First-principles data

the reaction Ir(acac)(CO)2* → Ir(acac)(CO)* + CO* on Ir(111) precovered with 2.5 acac per nm², 1.61 nm² cell, acac: acetylacetonate by optB88-vdW//rev-vdW-DF2 (remark: the same calculation in rev-vdW-DF2 missed its lab check on clean surfaces' barriers) -> forward activation barrier from the adsorbed reactant 0.21 eV, transition-state energy referenced to the vapour-phase reactant -1.47 eV, ΔE_a,app (covered − clean), with gas-phase reference states 1.08 eV
SiOC(CF₃)(CHC(CF₃)(O))* → hfac* + Si* on the Rh(100) surface, hfac: hexafluoroacetylacetonate by optB88-vdW//rev-vdW-DF2 (remark: the same calculation in rev-vdW-DF2 missed its lab check; the barrier may be too low, as DFT didn't follow the whole path) -> forward activation barrier from the adsorbed reactant 0.52 eV
the reaction CH3CHC* → CH2CHC* + H* on Mo/Si-terminated tetragonal MoSi2(110) by rev-vdW-DF2 (remark: this method missed its lab check) -> forward activation barrier from the adsorbed reactant 0.71 eV
reaction Cu(P(CH3)3)(acac)* → Cu(CH3C(O)CHC(CH2)O)(P(CH3)3)* + H* on Al-terminated θ-CuAl2(001) precovered with 15.9 Al per nm², 1.83 nm² cell, acac: acetylacetonate by r2SCAN+rVV10//rev-vdW-DF2 (remark: the same calculation in rev-vdW-DF2 missed its lab check on clean surfaces' barriers; an adsorbed state may be short-lived; the surface itself rearranges) -> forward activation barrier from the adsorbed reactant 1.27 eV
SiHCl₃* → SiHCl₂* + Cl* over Si-terminated TaSi₂(10-12) in the presence of 3.9 N(CH₃)₂ per nm², 1.53 nm² of surface per periodic cell by RPBE//rev-vdW-DF2 (remark: the barrier may be too low, as DFT didn't follow the whole path; the reactant is unbound in this method, so this means little) -> forward activation barrier from the adsorbed reactant 1.76 eV
the reaction H2O* → OH* + H* on Ru(0001) precovered with 9.8 CO per nm², 1.02 nm² cell by RPBE//rev-vdW-DF2 -> forward activation barrier from the adsorbed reactant 1.43 eV, transition-state energy relative to the separately adsorbed products 1.24 eV, ΔE_a,app (covered − clean), with gas-phase reference states 0.44 eV
reaction Ru(Me-amd)2(CO)2* → Ru(Me-amd)(CO)2* + Me-amd* on Al-terminated RuAl(100) precovered with 13.6 H per nm², 1.61 nm² cell, Me-amd: N,N'-dimethylacetamidinate by r2SCAN+rVV10//rev-vdW-DF2 (remark: the same calculation in rev-vdW-DF2 missed its lab check on clean surfaces' barriers; the barrier may be far too high, as the path may not begin at the reactant's lowest pose; DFT didn't follow the whole path) -> forward activation barrier from the adsorbed reactant 1.19 eV
surface reaction Si₂H₆(a) → 2 SiH₃(a) on Si-terminated NiSi₂ (111) precovered with 15.6 Si per square nanometre, 1.15 nm² of surface per periodic cell by optB88-vdW//rev-vdW-DF2 (remark: the same calculation in rev-vdW-DF2 missed its lab check on clean surfaces' barriers) -> forward activation barrier from the adsorbed reactant 1.21 eV, transition-state energy referenced to the vapour-phase reactant 0.82 eV, ΔE_a,app (covered − clean), with gas-phase reference states 0.33 eV
reaction Zr(N(CH3)2)2(Cp)* → Zr(N(CH3)2)(Cp)* + N(CH3)2* on Al-terminated D023-ZrAl3(110) by optB88-vdW//rev-vdW-DF2 (remark: the same calculation in rev-vdW-DF2 missed its lab check) -> forward activation barrier from the adsorbed reactant 0.80 eV
CH₃N(CH₃)CH₂CHN(CH₃)CH₃(a) → CH₃N(CH₃)CH₂CH(a) + N(CH₃)₂(a) at the Al-terminated NiAl(100) surface by RPBE//rev-vdW-DF2 -> forward activation barrier from the adsorbed reactant 0.76 eV
decomposition of surface-bound H₂O to surface-bound OH and H on Mo(110) with 12.5 coadsorbed CO per nm², 1.12 nm² of surface per periodic cell by optB88-vdW//rev-vdW-DF2 (remark: the same calculation in rev-vdW-DF2 missed its lab check on clean surfaces' barriers) -> forward activation barrier from the adsorbed reactant 0.71 eV, transition-state energy relative to the separately adsorbed products 1.58 eV, ΔE_a,app (covered − clean), with gas-phase reference states 0.68 eV
decomposition Al(C₂H₅)I* → AlI* + C₂H₅* on CuAl(001) in its η2 phase (Al/Cu-terminated, axes b < c < a) by r2SCAN+rVV10//rev-vdW-DF2 (remark: the same calculation in rev-vdW-DF2 missed its lab check) -> forward activation barrier from the adsorbed reactant 0.70 eV